Calculated properties

HSE06 run on tetragonal LiPa4O10 (space group I4/m) finished: calculated bandgap = 0.1 eV
GW (G₀W₀@HSE06) run on monoclinic Ag4TeO5 (space group C2/c) finished: calculated bandgap = 1.6 eV
GW (G₀W₀@r2SCAN) run on rhombohedral Ag2GeTeO6 (space group R3) finished: calculated bandgap = 2.7 eV
HSE06 run on cubic Ba2MgOsO6 (space group Fm-3m) finished: calculated bandgap = 0.8 eV